| formula | space group | case | theory | remark | result |
|---|---|---|---|---|---|
| (B, Y)-codoped w-AlN with B on 4.17% and Y on 4.17% of cation sites | - | σ = 0, monodomain, single SQS configuration, Al44B2Y2N48 | r2SCAN+rVV10 | not checked against measurements | piezoelectric constant e33 1.54 C/m²; piezoelectric constant e31 -0.59 C/m²; piezoelectric constant e15 -0.32 C/m²; piezoelectric constant e31,f of a clamped film -1.07 C/m² |
| amorphous ternary oxide containing gallium and zinc in a mole ratio of 5 to 1 | - | O atom (bonded to 3 Ga; to 4 Ga without the defect; 2.05 Å from the defect) at an O vacancy (charge +2; the missing O was bonded to 3 Ga; nearest metals Ga at 2.3 Å, Ga at 2.3 Å, Ga at 2.6 Å, Ga at 2.8 Å and Ga at 3.5 Å) | LAK on r2SCAN geometries | such values missed their lab check; a learned potential made the glass | quadrupole coupling C_Q of ¹⁷O 3.88 MHz |
| interstitial H at the metastable form of the coincidence interface of C54 TiSi2(001) with N-terminated TiN(111) | - | one solute per 1.38 nm² of interface, 7:19 surface-cell match, rotation angle 4.2°, TiN under -3.1% and -3.6% in-plane strain, a shortest, c longest | PBEsol | the same calculation in r2SCAN missed its lab check; an idealized interface, with no sites tried inside the TiN; the clean interface may be only metastable; the fracture surfaces are metastable; the conductor would break within itself first | Rice-Wang change in the work of separation per solute atom (negative if embrittling) (solute on the TiSi2 fracture surface) -0.83 eV |
| the gas-phase abstraction Si(CH3)3(N(CH3)2) + H → Si(CH2)(CH3)2(N(CH3)2) + H2 | - | - | ωB97X-D3(BJ) | - | C-H distance (reacting bond in the first reactant) 1.10 Å; C-H Mayer bond order (reacting bond in the first reactant) 0.92; Hirshfeld charge on the C at the reaction site in the first reactant -0.24 e |
| β-gallium oxide | C2/m, no. 12 | H_{i}–Mg_{Ga}, ground-state configuration in each charge state | HSE06 | not checked against measurements | change in formation energy at a hydrostatic volume change of -1.5% (charge 0) 73 meV; change in formation energy at a hydrostatic volume change of +1.5% (charge 0) -75 meV; change in formation energy at -2% biaxial strain in the (001) plane (charge 0) 187 meV; change in formation energy at +2% biaxial strain in the (001) plane (charge 0) -181 meV; change in formation energy at -1% strain under uniaxial stress along [100] (charge 0) 44 meV; change in formation energy at +1% strain under uniaxial stress along [100] (charge 0) -42 meV |
| aqueous-phase hydrolytic Si–F bond scission facilitated by HF in the SiH(SiH3)2–F cluster representing a halogen-etched Si surface | - | 3 additional explicit water molecules, 1 M etchant, direct pathway without adduct formation | ωB97M-V/SMD//B3LYP-D4 | this method missed its lab check | electronic energy of the reactant complex relative to the separated reactants -33.3 kJ/mol; electronic energy of the transition state relative to the separated reactants (Si-O forms, Si-F breaks and 5 H transfers) 9.8 kJ/mol; electronic energy of the product complex relative to the separated reactants -5.5 kJ/mol |
| low-density a-InGaZnO4 (ρ = 5.24 g/cm³) | - | O atom (bonded to 1 In, 1 Ga and 2 Zn; 2.99 Å from the defect) at an O vacancy (charge +2; the missing O was bonded to 1 In, 1 Ga and 2 Zn; nearest metals In at 2.3 Å, Zn at 2.4 Å, Zn at 2.5 Å, Ga at 2.8 Å and Zn at 3.4 Å) | LAK on r2SCAN geometries | such values missed their lab check; a learned potential made the glass | quadrupole coupling C_Q of ¹⁷O 3.85 MHz |
| HfZrO4 | Pc | Si on Hf's site next to a vacancy of O, polar orthorhombic phase, Hf and Zr in alternate (001) planes, charge 0, on the O site with 2 Hf at 2.04 to 2.13 Å and 1 Zr at 2.17 Å | r2SCAN | - | Bader charge of O (one atom 3.0 Å from the defect's centre) -1.33 e; Bader charge of O (mean over 2 atoms 3.2 Å from the defect's centre) -1.29 e; Bader charge of Zr (one atom 3.3 Å from the defect's centre) 2.63 e; Bader charge of Zr (one atom 3.4 Å from the defect's centre) 2.66 e; Bader charge of O (one atom 3.5 Å from the defect's centre, the lower in value of 2 sorts there) -1.36 e; Bader charge of O (one atom 3.5 Å from the defect's centre, the higher in value of 2 sorts there) -1.30 e |